Calculated properties

| Compound | Space group | System | Functional | Remark | Result |
|---|---|---|---|---|---|
| cubic CoSi2 (cobalt disilicide) | Fm-3m | added P atom, occupying a Co site after displacing its Co atom | r²SCAN + defect scattering theory | not checked against measurements; a host atom left its site as it relaxed; probably only metastable against splitting into two defects | residual resistivity increase per at.% of defects, dilute limit 13.8 μΩ cm per at.% |
| orthorhombic ScSi (scandium monosilicide) | Cmcm | O–vacancy defect pair (O_i–V_Sc), in a hole beside the vacant site | LAK + defect scattering theory | not checked against measurements; another form may be the real one | Tr(Δρ0)/(3c) (c → 0) 64.9 μΩ cm per at.% |